Calculated properties

Compound; Space group; Theory; Mean distance from Ga to its 7 nearest neighbours [Å]
triclinic LaGaAl2O6; P-1; HSE06; 2.312